Calculated properties

[r2SCAN meta-GGA] Ba2AgIn3Al4 (P-4m2): volume = 25.8 Å3/atom
[r2SCAN meta-GGA] Mg2ScTaN4 (P2/m): magnitude of C_Q(Ta) = 1439 MHz, highest nuclear quadrupole resonance frequency of tantalum = 307 MHz